Simulation summary

Q: What does r2SCAN give for the 193Ir Mössbauer effect in Ca₂Co₂Ir₃B₄ (Fmmm)?
A: The average Mössbauer isomer shift (IS) referenced to iridium metal is 0.14 mm/s.

Task: estimate the r2SCAN+rVV10 result for Ni₃GaTe₂ (P6₃/mmc).
Answer: unscreened free-carrier plasma energy ħω_p 4.04 eV, minimum unscreened plasma energy over polarizations 1.57 eV, energy of the lowest plasmon mode 17.05 eV, solar absorptance αs (opaque) 47 %, light transmittance τv of a 10 nm layer 34 % and width of the hyperbolic region 0.00 eV

Q: What does r2SCAN+rVV10 give for C₆H₈CuIN₂ (P2₁/c)?
A: The I quadrupolar coupling constant CQ (absolute value) is 440 MHz and the highest nuclear quadrupole resonance frequency of iodine is 128 MHz.

Task: estimate the r2SCAN+U shifted to the HSE06 gap result for Co₂OF₃ (Imma).
Answer: long-wavelength refractive index 1.99, ion-clamped dielectric constant 3.94, real part of the complex refractive index at 589 nm 2.25, optical birefringence (λ → ∞) 0.740, double refraction for 589 nm light 1.242 and photon energy at which the direct absorption coefficient reaches 1 μm⁻¹ 2.49 eV

Task: estimate the HSE06 result for CoNb₃(PO₄)₆ (P1).
Answer: calculated energy band gap 3.3 eV

Task: estimate the r2SCAN result for Sc₃Ag₂Al₄ (C2/m).
Answer: Re εr at 633 nm wavelength -2.7 and imaginary relative permittivity (2nk) at 633 nm 14

Q: What does r2SCAN+U give for LiNiO₂ (C2/m)?
A: The C46 is -6.0 GPa.

Task: estimate the r2SCAN+U result for Fe5O(PO4)3 (P-1).
Answer: minimum P–O interatomic distance 1.49 Å and minimum Fe–O interatomic distance 1.87 Å